Simulation summary

Within DFT (PBEsol), Fe at the Rh position in skutterudite rhodium triphosphide (1 in 8) is found to have a density of states within about 0.4 eV of the Fermi level of 0.138 states/eV per atom. Within r2SCAN meta-GGA, a neutral He interstitial in K2CrOF5 (space group C2/c) (36-atom cell) is found to have a net spin moment of the cell of 4 μB and a largest spin moment on one atom of 0.940 μB. Within HSE06 hybrid DFT, U2Rh2In (space group P4/mbm) is found to have a net magnetic moment of 0.82 μB/atom. Within HSE06 hybrid DFT, a Cd4SSe3(010) slab (space group C2/m, No. 12) (9.8 Å film) is found to have a work function of 5.19 eV. Within r2SCAN+D3(BJ)-ATM, the (100) surface of Sr2Cu2ZnO2Se2 (space group I4/mmm) (8.1 Å film) is found to have an electron affinity of 3.14 eV. Within r2SCAN meta-GGA, Ge at the Al position in BiAlB2O6 (space group C2, No. 5) (1 in 4) (remark: doubtful: it relaxed to a cell whose proportions differ from the given one's by over 8%) is found to have a net spin moment of the cell of 1 μB and a largest spin moment on one atom of 0.186 μB. Within TM, a neutral Ge-on-Li antisite in LiZrCoGe (space group F-43m) (32-atom cell) is found to have a calculated widest gap near the Fermi level of 0.418 eV and a calculated gap between filled and empty levels of 0.000 eV. SbTe5 (space group P2/m, No. 10) was studied in r2SCAN+SOC, where its density of states within about 0.4 eV of the Fermi level equals 0.419 states/eV per atom. Within rVV10, Cl at the O position in MoOBr4 (space group I4, No. 79) (1 in 5) is found to have a substitution energy of 2.12 eV. a PbSn5Te6(010) slab (space group C2/m, No. 12) (6.7 Å film) was studied in SCAN+rVV10 (remark: doubtful: it includes the strain energy of another functional's geometry), where its surface energy equals 0.56 J/m2. Ga2Al6N4Sb3As (space group Cm, No. 8) was studied in DFT (PBEsol), where its density of states within about 0.4 eV of the Fermi level equals 0.251 states/eV per atom. A neutral La vacancy (site 1 of 3) in La3Ti4O12 (space group Amm2, No. 38) (38-atom cell) was studied in DFT (PBEsol), where its density of states within about 0.4 eV of the Fermi level equals 0.408 states/eV per atom. Within r2SCAN meta-GGA, a KAuCdS2(010) slab (space group P2/c, No. 13) (5.3 Å film) is found to have a calculated band gap of 2.40 eV. A neutral O vacancy (3-fold site) in BaNi2Sn2O7 (space group I4/mmm, No. 139) (24-atom cell) was studied in HISS (remark: not the ground state), where its net spin moment of the cell equals 8 μB and its largest spin moment on one atom equals 1.774 μB. Within HSE06 hybrid DFT, an Ag2Cu7Al3(010) slab (space group Imm2, No. 44) (11.1 Å film) (remark: doubtful: it includes the strain energy of another functional's geometry) is found to have a surface energy of 1.58 J/m2. Within r2SCAN+SOC, BaPt4Al4 (space group I4/m, No. 87) is found to have a formation energy of -1.00 eV/atom. a LaTaN2O(010) slab (space group P21/m, No. 11) (5.8 Å film) was studied in r2SCAN meta-GGA, where its electron affinity equals 1.70 eV. A neutral Sn vacancy (next to 4 Si) in Sn2Ge2Si3 (space group P1) (28-atom cell) was studied in vdW-DF2, where its calculated gap between filled and empty levels equals 0.000 eV. Within TPSS, MoGe5N8 (space group Pm) (middle pair) (remark: doubtful: it includes the strain energy of another functional's geometry) is found to have an interaction energy of the pair (negative for attraction) of -0.577 eV. Within DFT (PBEsol), F at the S position (next to 1 Mg, 1 Sc and 2 Ti) in MgScTiS4 (space group Imma, No. 74) (12.5% F) is found to have a density of states within about 0.4 eV of the Fermi level of 0.468 states/eV per atom, a spin polarisation near the Fermi level of 1.77 %, a net spin moment of the cell of 1.287 μB and a largest spin moment on one atom of 0.414 μB. YAgS2 (space group P3m1, No. 156) was studied in PET-OMat-S (machine-learned potential), where its formation energy equals -1.36 eV/atom. Zr7TiCo4 (space group C2/m, No. 12) (close pair) was studied in HSE06 hybrid DFT, where its density of states within about 0.4 eV of the Fermi level equals 0.784 states/eV per atom. Within HSE06 hybrid DFT, BeCuS2 (space group P-4m2, No. 115) (remark: doubtful: it includes the strain energy of another functional's geometry) is found to have an energy of mixing from BeS and CuS in the F-43m structure of 41.70 meV/atom. Within HSEsol, MoRu3Al2 (space group P4/mmm, No. 123) is found to have a density of states within about 0.2 eV of the Fermi level of 0.428 states/eV per atom.